First-principles data

When C at the (11-24)[1-100] symmetric tilt grain boundary in hcp Ru (interstitial solute, N/A = 1.55 nm⁻²) is calculated with r2SCAN, the shortest C–Ru interatomic distance is 1.95 Å, the Bader charge of the C solute is -0.77 e and the GB expansion along the plane normal, referenced to the clean GB is 0.07 Å.